First-principles data

GeSiS3 in #14
functional: r2SCAN+rVV10
elastic constant (C11): 28.0 GPa
elastic constant (C12): 10.8 GPa
elastic constant (C13): 11.4 GPa
elastic constant (C22): 24.0 GPa
elastic constant (C23): 13.4 GPa
elastic constant (C33): 89.3 GPa

SrAgGe in #44
functional: r2SCAN
elastic constant (C44): 29.8 GPa
elastic constant (C55): 44.0 GPa
elastic constant (C66): 25.8 GPa

Sc12Cu6Ag in Im-3
functional: r2SCAN
elastic constant (C11): 115 GPa
elastic constant (C12): 57.1 GPa
elastic constant (C44): 29.7 GPa

MgWO4 in C2/c
functional: r2SCAN+rVV10
elastic constant (C46): -3.2 GPa

SrLa4Al4TiO15 in #65
functional: r2SCAN
elastic constant (C11): 397 GPa
elastic constant (C12): 83.7 GPa
elastic constant (C13): 131 GPa
elastic constant (C22): 403 GPa
elastic constant (C23): 133 GPa
elastic constant (C33): 357 GPa

CsLa(CO3)2 in C2/c
functional: r2SCAN
elastic constant (C11): 96.8 GPa
elastic constant (C12): 76.8 GPa
elastic constant (C13): 27.2 GPa
elastic constant (C22): 93.7 GPa
elastic constant (C23): 22.7 GPa
elastic constant (C33): 65.0 GPa

EuPdP in #194
functional: r2SCAN
elastic constant (C11): 178 GPa
elastic constant (C12): 102 GPa
elastic constant (C13): 50.1 GPa
elastic constant (C33): 106 GPa
elastic constant (C44): 38.4 GPa

C10H8Br2HgN2S2 in C2/c
functional: r2SCAN+rVV10
elastic constant (C44): 13.0 GPa
elastic constant (C55): 1.5 GPa
elastic constant (C66): 1.1 GPa
elastic constant (C15): 0.3 GPa
elastic constant (C25): -0.2 GPa
elastic constant (C35): -2.0 GPa

Hf2Pd3Zn2 in C2/m
functional: r2SCAN
elastic constant (C46): 2.3 GPa

NaFeAs in P4/nmm
functional: r2SCAN
elastic constant (C11): 103 GPa
elastic constant (C12): 19.3 GPa
elastic constant (C13): 27.4 GPa
elastic constant (C33): 73.5 GPa
elastic constant (C44): 25.6 GPa
elastic constant (C66): 40.3 GPa

SrCa3Ru4O12 in #6
functional: r2SCAN
elastic constant (C11): 274 GPa
elastic constant (C12): 120 GPa
elastic constant (C13): 173 GPa
elastic constant (C22): 343 GPa
elastic constant (C23): 121 GPa
elastic constant (C33): 288 GPa

SiSb in #12
functional: r2SCAN+rVV10
elastic constant (C11): 33.4 GPa
elastic constant (C12): 25.8 GPa
elastic constant (C13): 13.0 GPa
elastic constant (C22): 112 GPa
elastic constant (C23): 11.6 GPa
elastic constant (C33): 85.8 GPa

ScMgPt4Si2 in #38
functional: r2SCAN
elastic constant (C44): 89.4 GPa
elastic constant (C55): 55.1 GPa
elastic constant (C66): 72.5 GPa

ZrNbIr6 in #123
functional: r2SCAN
elastic constant (C11): 501 GPa
elastic constant (C12): 221 GPa
elastic constant (C13): 217 GPa
elastic constant (C33): 500 GPa
elastic constant (C44): 237 GPa
elastic constant (C66): 242 GPa

Sc9HfAl2 in #123
functional: r2SCAN
elastic constant (C11): 91.8 GPa
elastic constant (C12): 52.2 GPa
elastic constant (C13): 49.5 GPa
elastic constant (C33): 101 GPa
elastic constant (C44): 55.8 GPa
elastic constant (C66): 53.5 GPa

La3Zn9Ga2 in #71
functional: r2SCAN
elastic constant (C11): 130 GPa
elastic constant (C12): 58.2 GPa
elastic constant (C13): 28.1 GPa
elastic constant (C22): 81.0 GPa
elastic constant (C23): 64.4 GPa
elastic constant (C33): 115 GPa

Rb2Cu2CrS4 in #132
functional: r2SCAN
elastic constant (C11): 75.3 GPa
elastic constant (C12): 20.3 GPa
elastic constant (C13): 20.8 GPa
elastic constant (C33): 51.6 GPa
elastic constant (C44): 16.0 GPa
elastic constant (C66): 23.6 GPa

MgV6O5F19 in #1
functional: r2SCAN+U+rVV10
elastic constant (C11): 40.7 GPa
elastic constant (C12): 16.3 GPa
elastic constant (C13): 29.7 GPa
elastic constant (C22): 84.3 GPa
elastic constant (C23): 18.9 GPa
elastic constant (C33): 34.0 GPa

RbAmSe2 in #166
functional: r2SCAN+rVV10
elastic constant (C11): 68.6 GPa
elastic constant (C12): 18.4 GPa
elastic constant (C13): 24.6 GPa
elastic constant (C33): 59.1 GPa
elastic constant (C44): 22.8 GPa
elastic constant (C14): 10.3 GPa

Sr3Pd2Sn4 in C2/m
functional: r2SCAN
elastic constant (C11): 95.9 GPa
elastic constant (C12): 47.0 GPa
elastic constant (C13): 24.9 GPa
elastic constant (C22): 101 GPa
elastic constant (C23): 36.9 GPa
elastic constant (C33): 78.9 GPa

Rh4Ge3As in Pm
functional: r2SCAN
elastic constant (C44): 85.0 GPa
elastic constant (C55): 94.3 GPa
elastic constant (C66): 92.4 GPa
elastic constant (C15): -2.8 GPa
elastic constant (C25): 2.1 GPa
elastic constant (C35): -2.3 GPa

Cm6TeO12 in #148
functional: r2SCAN
elastic constant (C11): 223 GPa
elastic constant (C12): 110 GPa
elastic constant (C13): 89.0 GPa
elastic constant (C33): 227 GPa
elastic constant (C44): 62.8 GPa
elastic constant (C14): -2.2 GPa

V2O5 in #1
functional: r2SCAN+rVV10
elastic constant (C45): 4.4 GPa
elastic constant (C46): 0.7 GPa
elastic constant (C56): -5.9 GPa

C7H7NO3 in P-1
functional: r2SCAN+rVV10
elastic constant (C11): 27.0 GPa
elastic constant (C12): 11.9 GPa
elastic constant (C13): 23.7 GPa
elastic constant (C22): 21.6 GPa
elastic constant (C23): 10.8 GPa
elastic constant (C33): 41.5 GPa

MnSb4S7 in #12
functional: r2SCAN+rVV10
elastic constant (C11): 69.9 GPa
elastic constant (C12): 32.5 GPa
elastic constant (C13): 16.2 GPa
elastic constant (C22): 104 GPa
elastic constant (C23): 16.2 GPa
elastic constant (C33): 36.0 GPa

CaMg9Ga3 in #12
functional: r2SCAN
elastic constant (C46): -0.6 GPa

Cr2Ni3Pt3 in #47
functional: r2SCAN
elastic constant (C44): 118 GPa
elastic constant (C55): 132 GPa
elastic constant (C66): 121 GPa

Ag9Si2O8(NO3) in P1
functional: r2SCAN
elastic constant (C11): 106 GPa
elastic constant (C12): 75.1 GPa
elastic constant (C13): 83.9 GPa
elastic constant (C22): 86.1 GPa
elastic constant (C23): 76.4 GPa
elastic constant (C33): 129 GPa

Na2Te4O9 in P-1
functional: r2SCAN
elastic constant (C24): -1.8 GPa
elastic constant (C25): 3.9 GPa
elastic constant (C26): -6.4 GPa
elastic constant (C34): -14.6 GPa
elastic constant (C35): 9.8 GPa
elastic constant (C36): -4.4 GPa

Na6U2Mo4O21 in #2
functional: r2SCAN
elastic constant (C44): 24.9 GPa
elastic constant (C55): 27.2 GPa
elastic constant (C66): 19.3 GPa
elastic constant (C14): 2.9 GPa
elastic constant (C15): -12.4 GPa
elastic constant (C16): -2.5 GPa

Hf2TiNi2Pd2As4 in #6
functional: r2SCAN
elastic constant (C44): 70.7 GPa
elastic constant (C55): 62.5 GPa
elastic constant (C66): 74.2 GPa
elastic constant (C15): -2.4 GPa
elastic constant (C25): 2.4 GPa
elastic constant (C35): -9.1 GPa

CuSbSe in Pnma
functional: r2SCAN
elastic constant (C44): 30.7 GPa
elastic constant (C55): 35.2 GPa
elastic constant (C66): 13.6 GPa